Computed values

r²SCAN run on CaMg3Zn3 (space group P21/m, monoclinic) finished: spectral reflectance R(λ) at 450 nm = 73 %, spectral reflectance R(λ) at 550 nm = 72 %, spectral reflectance R(λ) at 633 nm = 69 %, spectral reflectance R(λ) at 650 nm = 69 %
r²SCAN+rVV10 run on CH6LiN5O5 (space group P21/c, monoclinic) finished: 2p-projected electron count per C site in the occupied bands = 2.0, C 2p-band center vs. VBM (occupied states) = -4.47 eV, 2p-projected electron count per O site in the occupied bands = 4.8, O 2p-band center vs. VBM (occupied states) = -2.67 eV, 2p-projected electron count per N site in the occupied bands = 3.0, N 2p-band center vs. VBM (occupied states) = -3.44 eV
r²SCAN+rVV10 run on MnSbS2Br (space group C2/m, monoclinic) finished: modulus of rigidity = 26.9 GPa, E = 66.6 GPa, Poisson coefficient = 0.24, density = 4.67 g/cc, bulk modulus (K) = 40.6 GPa, universal anisotropic index = 0.36
r²SCAN run on Sc6HfZr3 (space group P21/m, monoclinic) finished: resistivity–mean free path product along the worst axis = 70.3 ×10⁻¹⁶ Ω m², degree of spin polarization of the current = -5 %
r²SCAN run on Y12ScIn3 (space group P4/mmm) finished: V/N = 29.6 Å^3/atom
r²SCAN run on CaCu6Ga12 (space group R-3m, rhombohedral) finished: Im ε_inter at ħω = 0.5 eV = 174, Im ε_inter at ħω = 0.75 eV = 104, Im ε_inter at ħω = 1 eV = 82, Im ε_inter at ħω = 1.25 eV = 71, Im ε_inter at ħω = 1.5 eV = 54, Im ε_inter at ħω = 2 eV = 29
HSE06 run on calcium manganese pyrophosphate (space group P21/c, monoclinic) finished: largest magnitude of the magnetisation integrated over one Mn-centred atomic sphere = 4.30 μB
r²SCAN run on Sr2Pd2GaAl (space group Ibam, orthorhombic) finished: spectral reflectance R(λ) at 450 nm = 54 %, spectral reflectance R(λ) at 550 nm = 67 %, spectral reflectance R(λ) at 633 nm = 68 %, spectral reflectance R(λ) at 650 nm = 68 %
r²SCAN run on Sc4OsCl4 (space group C2/c, monoclinic) finished: 3d-projected electron count per Sc site in the occupied bands = 1.7, Sc 3d-band center vs. VBM (occupied states) = -2.24 eV, 5d-projected electron count per Os site in the occupied bands = 7.0, Os 5d-band center vs. VBM (occupied states) = -2.40 eV, 3p-projected electron count per Cl site in the occupied bands = 5.5, Cl 3p-band center vs. VBM (occupied states) = -6.06 eV
r²SCAN run on yttrium pentaphosphide (space group P21/m, monoclinic) finished: me* = 0.49 mₑ
r²SCAN run on PaPdSi (space group P3m1) finished: Pd–Si nearest-neighbor distance = 2.44 Å, Pa–Pd nearest-neighbor distance = 3.02 Å
r²SCAN+rVV10 run on TlPuGeS4 (space group P-1, triclinic) finished: Ge–S nearest-neighbor distance = 2.18 Å, Pu–S nearest-neighbor distance = 2.82 Å, Tl–S nearest-neighbor distance = 3.14 Å
r²SCAN run on Ba2MgPuO6 (space group Fm-3m, cubic) finished: electron effective mass for density of states calculations = 22 mₑ, Nc at 300 K = 2.5e+21 cm^-3, spacing of the two lowest conduction bands in the spin channel of the CBM = 0.00 eV, hole effective mass = 3.6 mₑ, valence-band density-of-states effective mass = 4.1 mₑ, effective density of states for holes at T = 300 K = 2.1e+20 cm^-3
r²SCAN run on LaPd4Cu2 (space group I4/mmm, tetragonal) finished: CIELAB lightness L* = 77, redness (a*) = 1, CIELAB yellow-blue coordinate b* = 3, chroma in the CIE L*a*b* colour space = 3
r²SCAN+U+rVV10 shifted to the HSE06 gap run on GdCrBr6 (space group C2, monoclinic) finished: 589 nm index of refraction with vibration direction nearly normal to (001) = 2.05, n (λ = 589 nm, E at 4° to a) = 2.10, index of refraction for b-polarized light (589 nm) = 2.10
r²SCAN run on Sc2S (space group P63/mmc) finished: Sc–S nearest-neighbor distance = 2.63 Å
r²SCAN+rVV10 run on C8H12N2O5 (space group P-1) finished: 2p-projected electron count per N site in the occupied bands = 3.9, N 2p-band center vs. VBM (occupied states) = -4.69 eV
r²SCAN run on K2SrHfH8 (space group I-4, tetragonal) finished: basal-plane hole effective mass = 3.8 mₑ, hole effective mass along c = 4.4 mₑ
r²SCAN run on NpGa4 (space group Imma, orthorhombic) (remark: metallic, and in good metals electrons carry most of the heat) finished: ratio of bulk modulus to shear modulus = 1.57, longitudinal sound velocity = 3.99 km s⁻¹, shear sound velocity = 2.34 km s⁻¹, Debye velocity = 2.60 km s⁻¹, ΘD = 290 K, κ_min = 0.68 W/mK
r²SCAN run on NiPd3Ga4 (space group R3, rhombohedral) finished: V/N = 14.2 Å^3/atom
r²SCAN run on Mg3NiPd2 (space group P4/mmm, tetragonal) finished: modulus of rigidity = 31.3 GPa, E = 85.2 GPa, Poisson coefficient = 0.36, density = 6.33 g/cc, bulk modulus (K) = 101 GPa, universal anisotropic index = 8.2
r²SCAN run on MnAg5Au6 (space group Immm, orthorhombic) finished: Fermi-level DOS including spin-orbit effects = 0.30 per eV per atom
r²SCAN run on Sc2Ni2Ag (space group P4/mbm, tetragonal) finished: 3d-projected electron count per Sc site in the occupied bands = 1.9, scandium 3d band centre (filled states only, Fermi level at zero) = -2.17 eV, 3d-projected electron count per Ni site in the occupied bands = 8.9, nickel 3d band centre (filled states only, Fermi level at zero) = -1.99 eV, 4d-projected electron count per Ag site in the occupied bands = 9.8, silver 4d band centre (filled states only, Fermi level at zero) = -5.23 eV
r²SCAN run on ZrAu3 (space group Pmmn, orthorhombic) finished: Im ε_inter at ħω = 3 eV = 11, Im ε_inter at ħω = 5 eV = 13
r²SCAN run on Na6Hf2O7 (space group P-1) finished: energy above the convex hull = 12 meV/atom, E_coh = 5.14 eV atom⁻¹, density = 5.21 g/cc, heat of formation with spin-orbit effects included = -2.536 eV atom⁻¹
r²SCAN run on VPtAl2 (space group P4/mmm, tetragonal) finished: CIELAB lightness L* = 71, redness (a*) = 1, CIELAB yellow-blue coordinate b* = 0.00, chroma in the CIE L*a*b* colour space = 1
r²SCAN run on Hf3Al2 (space group P42/mnm, tetragonal) finished: principal component of the electric field gradient at the aluminum site = 1.28 ×10²¹ V/m², EFG asymmetry (Al) = 0.03, absolute value of the nuclear quadrupole coupling constant of aluminum = 4.55 MHz, highest NQR transition frequency for Al = 1.36 MHz
r²SCAN run on La3Ni2Sn2 (space group Immm, orthorhombic) finished: C_abs/V of a small sphere in water (400–700 nm) = 19 μm²/μm³, C_abs/V of a small sphere in water (700–1350 nm) = 6.4 μm²/μm³
r²SCAN+U run on AcNpTiO6 (space group P312, trigonal) finished: 5f-projected electron count per Np site in the occupied bands = 3.6, Np 5f-band center vs. VBM (occupied states) = -1.75 eV, 3d-projected electron count per Ti site in the occupied bands = 1.9, Ti 3d-band center vs. VBM (occupied states) = -4.17 eV, 2p-projected electron count per O site in the occupied bands = 4.7, O 2p-band center vs. VBM (occupied states) = -3.34 eV
r²SCAN run on ZrTiNi (space group Pnma, orthorhombic) finished: modulus of rigidity = 40.8 GPa, E = 111 GPa, Poisson coefficient = 0.36, density = 6.50 g/cc, bulk modulus (K) = 135 GPa, universal anisotropic index = 0.80
r²SCAN run on Sc2Zn3Sn3 (space group Pmmm, orthorhombic) finished: Fermi-level DOS including spin-orbit effects = 0.40 per eV per atom
r²SCAN run on Sr4GeN4 (space group C2/c, monoclinic) finished: average volume of strontium atoms by Bader partitioning = 18.9 Å³, average volume of germanium atoms by Bader partitioning = 10.4 Å³, average volume of nitrogen atoms by Bader partitioning = 19.4 Å³